Compound	Symmetry	Case	Functional	Remark	Result
monoclinic Pr2Ag2O5	C2/m	-	DFT-PBEsol	-	density of states within about 0.4 eV of the Fermi level 1.264 states/eV per atom; spin polarisation near the Fermi level 93.26 %; largest spin moment on one atom 1.590 μB
antiperovskite Cr3GaN	-	substitutional oxygen impurity at the nitrogen site, 1 in 8	DFT-PBEsol	-	density of states within about 0.4 eV of the Fermi level 1.046 states/eV per atom
monoclinic Zr10AlSn5	C2/m	close pair	HSEsol	-	density of states within about 0.4 eV of the Fermi level 0.437 states/eV per atom
FeB-type YCu	-	neutral vacant copper site, 32-atom cell	DFT-PBEsol	-	density of states within about 0.4 eV of the Fermi level 0.816 states/eV per atom
tetragonal TiNbMo2Al12	I4/mmm	neutral vacant aluminum site (next to 8 Al and 4 Mo), 32-atom cell	DFT-r2SCAN	-	density of states within about 0.4 eV of the Fermi level 0.228 states/eV per atom
hexagonal Sr2RuGa3	P63/mmc	-	DFT-HSE06	-	density of states within about 0.4 eV of the Fermi level 0.452 states/eV per atom
tetragonal SrAuZnGa2	I-4m2	neutral vacant gold site, 25-atom cell	DFT-r2SCAN	-	density of states within about 0.4 eV of the Fermi level 0.423 states/eV per atom
tetragonal Sc3RuPt2	P4/mmm	-	DFT-PBEsol	-	density of states within about 0.4 eV of the Fermi level 0.442 states/eV per atom
monoclinic La2Cr2C3	C2/m	neutral vacant lanthanum site, 28-atom cell	DFT-r2SCAN	-	density of states within about 0.4 eV of the Fermi level 0.569 states/eV per atom
Ti3Cr3CN5	P3m1	B substituting for N (site 1 of 5), 1 in 20	DFT-HSE06	not the ground state; doubtful: the cell isn't fully relaxed	density of states within about 0.4 eV of the Fermi level 0.140 states/eV per atom; spin polarisation near the Fermi level -14.86 %; net spin moment of the cell 33.61 μB; largest spin moment on one atom 2.657 μB
hexagonal VMo2CrN4	P-6m2	-	r2SCAN+rVV10	-	density of states within about 0.4 eV of the Fermi level 0.465 states/eV per atom
Y6SbTe3S2	C2/m	-	DFT-r2SCAN	-	density of states within about 0.4 eV of the Fermi level 0.402 states/eV per atom
orthorhombic HfSc2Pt2Ag3	Amm2	-	r2SCAN+rVV10	-	density of states within about 0.4 eV of the Fermi level 0.538 states/eV per atom
tetragonal Ca2RhAgN	P4/mmm	substitutional cadmium impurity at the calcium site, 1 in 12	DFT (LDA)	-	density of states within about 0.4 eV of the Fermi level 0.384 states/eV per atom
monoclinic ordered TiPtS1.5Se2.5	Pm	substitutional chlorine impurity at the sulfur site (site 3 of 3), 16.7% Cl	rev-vdW-DF2	-	density of states within about 0.4 eV of the Fermi level 0.391 states/eV per atom
tetragonal Pd5CuAs	P4/mmm	neutral vacant palladium site (11-fold site), 28-atom cell	HSEsol	-	density of states within about 0.4 eV of the Fermi level 0.353 states/eV per atom
Ti4SnBiN2	P-6m2	Fe substituting for Bi, 1 in 4	DFT-PBEsol	-	density of states within about 0.4 eV of the Fermi level 0.662 states/eV per atom; spin polarisation near the Fermi level -3.84 %; largest spin moment on one atom 2.542 μB
tetragonal Ta4NbW	P4/mmm	-	DFT-r2SCAN	-	density of states within about 0.4 eV of the Fermi level 1.101 states/eV per atom
Ta2NbW13	Amm2	-	DFT-r2SCAN	-	density of states within about 0.4 eV of the Fermi level 0.370 states/eV per atom; energy of mixing from Ta3W13 and Nb3W13 in the Amm2 structure -1.792 meV/atom
rhombohedral V3Co2Ga2	R-3m	substitutional tantalum impurity at the vanadium site (next to 4 Co, 6 Ga and 4 V), 1 in 12	r2SCAN+rVV10	doubtful	density of states within about 0.4 eV of the Fermi level 0.612 states/eV per atom; spin polarisation near the Fermi level 20.50 %; net spin moment of the cell 10.52 μB; largest spin moment on one atom 1.248 μB
orthorhombic W3RhB3	Cmcm	-	DFT (LDA)	-	density of states within about 0.4 eV of the Fermi level 0.415 states/eV per atom
monoclinic Sc4SiTe3	P2/c	-	DFT-HSE06	-	density of states within about 0.4 eV of the Fermi level 0.356 states/eV per atom
tetragonal HfRh4Zn2Si	P4/mmm	substitutional gallium impurity at the silicon site, 1 in 4	DFT-r2SCAN	-	density of states within about 0.4 eV of the Fermi level 0.222 states/eV per atom
orthorhombic ordered ScAs0.25Sb0.75	Cmmm	neutral vacant scandium site (next to 2 As and 4 Sb), 32-atom cell	DFT-HSE06	-	density of states within about 0.4 eV of the Fermi level 0.214 states/eV per atom
tetragonal Au2Cu	I4/mmm	-	r2SCAN+SOC	-	density of states within about 0.4 eV of the Fermi level 0.279 states/eV per atom
rhombohedral WTi2Si2C5	R3m	neutral silicon antisite on the tungsten site, 40-atom cell	DFT-r2SCAN	doubtful: the average over energy may be far from the value at the Fermi level itself, and can even change the other way	density of states within about 0.4 eV of the Fermi level 0.234 states/eV per atom
monoclinic ZrSbSe	C2/m	substitutional molybdenum impurity at the antimony site, 1 in 10	r2SCAN+SOC	-	density of states within about 0.4 eV of the Fermi level 0.295 states/eV per atom
triclinic SrMg9Pd3	P-1	neutral vacant magnesium site (next to 7 Mg and 3 Pd), 26-atom cell	DFT-r2SCAN	-	density of states within about 0.4 eV of the Fermi level 0.435 states/eV per atom
tetragonal Y4FeZn3	P4/mmm	neutral zinc antisite on the yttrium site (8-fold site), 32-atom cell	DFT-r2SCAN	-	density of states within about 0.4 eV of the Fermi level 0.753 states/eV per atom; spin polarisation near the Fermi level -17.02 %; largest spin moment on one atom 2.840 μB
tetragonal Ti2NbSn	P4/mmm	neutral titanium antisite on the tin site, 32-atom cell	r2SCAN+SOC	-	density of states within about 0.4 eV of the Fermi level 0.935 states/eV per atom
hexagonal Mg4In3	P63/m	-	r2SCAN+SOC	-	density of states within about 0.4 eV of the Fermi level 0.377 states/eV per atom
orthorhombic NbW3S2Se6	Imm2	neutral vacant sulfur site, 24-atom cell	DFT-HSE06	doubtful: the average over energy may be far from the value at the Fermi level itself, and can even change the other way	density of states within about 0.4 eV of the Fermi level 0.106 states/eV per atom